Computed values

r2SCAN+rVV10 run on one H atom on free-standing monolayer h-BN with a six-atom hole (one ring) whose 6 rim atoms each carry one H, at the transition state for permeation (remark: a lower path may be missing; changing places with one of the sheet's atoms may be far easier; changing places with one of the sheet's atoms is probably far easier) finished: highest harmonic normal-mode frequency of the guest with all host atoms fixed = 414 cm-1, harmonic wavenumber ν̃ of the 2nd highest guest mode (rigid membrane) = 354 cm-1, harmonic wavenumber of the guest with the sheet held still, 3rd highest mode, negative if imaginary = -282 cm-1
r2SCAN+rVV10 run on one Ar atom on free-standing graphene with a four-atom hole (one C and its three neighbours), at the transition state for permeation finished: highest harmonic normal-mode frequency of the guest with all host atoms fixed = 392 cm-1, harmonic wavenumber ν̃ of the 2nd highest guest mode (rigid membrane) = 388 cm-1, imaginary wavenumber along the reaction path (frozen sheet) = 191 cm-1
r2SCAN+rVV10 run on one O atom on free-standing monolayer h-BN with a 21.8° tilt grain boundary of pentagons and heptagons containing B–B bonds, from-above landing site, relaxed defect with distinguishable upper and lower sides finished: highest harmonic normal-mode frequency of the guest with all host atoms fixed = 871 cm-1, harmonic wavenumber ν̃ of the 2nd highest guest mode (rigid membrane) = 739 cm-1, wavenumber of the guest's 3rd highest vibration in the harmonic approximation (sheet immobilized) = 419 cm-1
r2SCAN+rVV10 run on one B atom on free-standing pristine monolayer 1H-WS2, where it lands finished: highest harmonic normal-mode frequency of the guest with all host atoms fixed = 755 cm-1, harmonic wavenumber ν̃ of the 2nd highest guest mode (rigid membrane) = 714 cm-1, wavenumber of the guest's 3rd highest vibration in the harmonic approximation (sheet immobilized) = 440 cm-1
r2SCAN+rVV10 run on one N atom on free-standing graphene with a six-atom hole (one ring) whose 6 rim atoms each carry one H, at the transition state for passing through (remark: bonds of the sheet break open) finished: highest harmonic normal-mode frequency of the guest with all host atoms fixed = 1169 cm-1, harmonic wavenumber ν̃ of the 2nd highest guest mode (rigid membrane) = 712 cm-1, wavenumber of the guest's 3rd highest vibration in the harmonic approximation (sheet immobilized) = 269 cm-1